Calculations on C_Hf near the a-HfO2/a-SiO2 interface (7-coordinated site (all O) in amorphous SiO2, 0.1 Å away from interface 2) with DFT (r2SCAN) (remark: one site in one model; a metastable level in HSE06; includes a wider rearrangement of the stack; not converged with the cell's size; the same calculation in HSE06 missed its lab check) yield a transition level above valence band of amorphous HfO2 (+1/0) of 0.04 eV, a transition level above valence band of amorphous HfO2 (0/-1) of 3.92 eV, a transition level above valence band of amorphous HfO2 (-1/-2) of 1.90 eV, a transition level above valence band of amorphous HfO2 (-2/-3) of 4.30 eV and a transition level above valence band of amorphous HfO2 (-3/-4) of 3.43 eV.